compound  system  functional  remark  change in adsorption energy from the clean surface (positive if weaker) [eV]
SiH(CH$_3$)$_3$ coadsorbed with acac on Ru(0001) (acac preadsorbed at 2.5 nm⁻²)  1.59 nm² cell, acac: acetylacetonate  rev-vdW-DF2  this method missed its lab check on clean surfaces; it may split as it lands; the clean surface's cell may differ in width  -0.03
Rh(C$_2$H$_4$)$_2$(O2C5H7) adsorbed on H-precovered Rh(111) at 10.2 H nm⁻²  1.57 nm² cell, acac: acetylacetonate  r2SCAN+rVV10//rev-vdW-DF2  the same calculation in rev-vdW-DF2 missed its lab check on clean surfaces; it may split as it lands; the slab's lower magnetic state isn't used  0.37
CH$_3$CH(CH$_3$)OH/Mo(110) with 2.3 EtCp nm⁻² preadsorbed  in-plane cell area 1.75 nm²  rev-vdW-DF2  this method missed its lab check on clean surfaces; the clean surface's cell may differ in width  0.41
N2 adsorbed on Ir(111) precovered with 2.5 Me-amd per nm²  1.61 nm² cell, Me-amd: N,N'-dimethylacetamidinate  r2SCAN+rVV10//rev-vdW-DF2  the same calculation in rev-vdW-DF2 missed its lab check on clean surfaces; the clean surface's cell may differ in width  0.06
atomic Cl adsorbed on Si-terminated CoSi2(111) precovered with 2.7 Me-amd per nm²  1.49 nm² cell, Me-amd: N,N'-dimethylacetamidinate  rev-vdW-DF2  this method missed its lab check on clean surfaces; the layer rearranges into a lower form than its reference; the layer has a lower arrangement that the search missed; the clean surface's cell may differ in width  -0.52
SiHI$_2$ on the Ni/Si-terminated (111) surface of NiSi at an initial Cl coverage of 6.9 atoms nm⁻²  in-plane cell area 1.16 nm²  RPBE//rev-vdW-DF2  the same calculation in rev-vdW-DF2 missed its lab check on clean surfaces; an adsorbed state may be short-lived  1.78
SiH$_3$ on Me-amd-precovered Co/Si-terminated CoSi(100) (3.2 Me-amd/nm²)  1.56 nm² cell, Me-amd: N,N'-dimethylacetamidinate  rev-vdW-DF2  this method missed its lab check on clean surfaces; the layer has a lower arrangement that the search missed; the clean surface's cell may differ in width  0.42
MoO$_2$Br$_2$* on Si-terminated tetragonal MoSi$_2$(112) with Br* preadsorbed at 6.5 nm⁻²  in-plane cell area 1.24 nm²  r2SCAN+rVV10//rev-vdW-DF2  the same calculation in rev-vdW-DF2 missed its lab check on clean surfaces; the surface itself rearranges; it may split as it lands; an adsorbed state may be short-lived; the layer has a lower arrangement that the search missed  0.98
Ni(CH2CHCH2)Cp adsorbed on Ni-terminated δ-Ni2Si(100) (axes b < a < c) precovered with 5.7 CH3 per nm²  in-plane cell area 1.05 nm²  r2SCAN+rVV10//rev-vdW-DF2  the same calculation in rev-vdW-DF2 missed its lab check on clean surfaces; it binds differently on the clean surface  2.77
SiH2I2 adsorbed on Si-terminated Mo3Si(110) precovered with 3.7 N(CH3)2 per nm²  1.35 nm² cell  optB88-vdW//rev-vdW-DF2  the same calculation in rev-vdW-DF2 missed its lab check on clean surfaces; the layer rearranges into a higher form than its reference, and a lower one may exist; an adsorbed state may be short-lived; it may split as it lands; the search may have missed a lower arrangement of the layer  0.47
SiHCl3 adsorbed on Si-terminated NbSi2(10-12) precovered with 6.5 Br per nm²  1.53 nm² cell  r2SCAN+rVV10//rev-vdW-DF2  the same calculation in rev-vdW-DF2 missed its lab check on clean surfaces; the surface itself rearranges; an adsorbed state may be short-lived  0.03